Simulation summary

compound  symmetry  case  method  remark  result
Pd4PtAg3  Pm, no. 6  -  HSE06  -  density of states within about 0.4 eV of the Fermi level 0.550 states/eV per atom
Sc6MgZnO2  Fm-3m  -  r2SCAN  -  density of states within about 0.4 eV of the Fermi level 0.504 states/eV per atom; shear modulus (Hill average) 75.49 GPa; Young's modulus (Hill average) 180.4 GPa; energy of mixing from Sc3ZnO and Sc3MgO in the Pm-3m structure 11.47 meV/atom; Poisson's ratio (Hill average) 0.195; longitudinal speed of sound in a polycrystal 7.256 km/s
Co3In2O8  C2/m, no. 12  neutral indium-site vacancy (VIn), 26-atom cell  r2SCAN+rVV10  -  density of states within about 0.4 eV of the Fermi level 0.335 states/eV per atom; spin polarisation near the Fermi level -71.79 %; net spin moment of the cell 5 μB; largest spin moment on one atom 0.621 μB
Fe3Co4Al  P4/mmm, no. 123  -  PBEsol  -  density of states within about 0.4 eV of the Fermi level 0.686 states/eV per atom; spin polarisation near the Fermi level -44.74 %; largest spin moment on one atom 2.782 μB
TiCr2Mn  F-43m, no. 216  -  r2SCAN-L  -  density of states within about 0.4 eV of the Fermi level 0.772 states/eV per atom
Ca2Mg3La  P4/mmm, no. 123  strontium dopant on a lanthanum site (SrLa), 1 in 4  r2SCAN+SOC  -  density of states within about 0.4 eV of the Fermi level 0.878 states/eV per atom
TiS  P-6m2, no. 187  -  GFN1-xTB (tight binding)  -  density of states within about 0.4 eV of the Fermi level 2.729 states/eV per atom
Mn8Fe3NiAs4  P-43m, no. 215  -  r2SCAN  doubtful  density of states within about 0.4 eV of the Fermi level 0.581 states/eV per atom; spin polarisation near the Fermi level 61.62 %; largest spin moment on one atom 3.134 μB